Ta3AlC (Pm-3m) by r2SCAN => volume 15.6 Å³ per atom